DFT results

## OsNa2Cl6 (R-3, rhombohedral)
LDA results
highest spin moment of any atom: 1.087 Bohr magnetons

## ferroelectric perovskite cadmium titanate (Pna21, orthorhombic), -1.5% (010) biaxial strain
PBEsol results
largest Ti–ligand distance in the first coordination shell: 2.000 angstrom
perpendicular strain ε_⊥ along the (010) normal: 1.245 %

## ordered Nb3In0.25Al0.75 (Pmmm, orthorhombic), uniaxially strained by +1.5% along [010], zero transverse strain
SevenNet-l3i5 (machine-learned potential) results
strain energy: 2.851 meV/atom
uniaxial tensile stress (negative in compression): 3.325 GPa

## ordered Hg0.2Mg0.8S (I-4, tetragonal)
HSE06+BSE results
median energy of optical transitions: 6.078 eV